DFT results

In in Cmcm, #63 was studied in LDA (VWN), where its electronic density of states near the Fermi level (within about 0.2 eV) equals 0.463 states/eV per atom.

ZnS in P3m1, #156 (-0.5% isotropic strain within the (101̄0) plane) was studied in PET-OMAD-S+D3(BJ) (machine-learned potential), where its E_strain equals 0.405 meV/atom and its average of the two in-plane principal stresses (tension taken as positive) equals -0.699 GPa.